First-principles data

crystal & space group & theory & magnetic moment [μ_B/atom] \\
\hline
(SF$_{3}$)(BF$_{4}$) & I23 & HSE06+D3 & 0.00 \\
BaCO$_{3}$ & R3m & DFT-HSE06 & 0.00 \\
InS & Pbca & DFT-r2SCAN & 0.00 \\
Li$_{3}$Ti$_{5}$O$_{8}$ & C2 & DFT-r2SCAN & 0.00 \\